[r²SCAN] rhombohedral KScBi2O6 (potassium scandium bismuth oxide) in R3, R3-type order, 38% pairs of dissimilar atoms: atomic volume = 14.7 Å^3/atom
[PET-OMAD-S (machine-learned potential)] trigonal ZnMg5STe5 in P3m1: atomic volume = 30.4 Å^3/atom